Simulation summary

## free pair of neutral helium and platinum atoms, state: lowest found, energy reference: free atoms
scalar-relativistic MP2 results
remark: not checked against measurements; lacks spin-orbit coupling, which matters here
interatomic potential at 2 Å: 0.337 eV
interatomic potential at 2.2 Å: 0.195 eV
interatomic potential at 2.4 Å: 0.109 eV
interatomic potential at 2.6 Å: 0.057 eV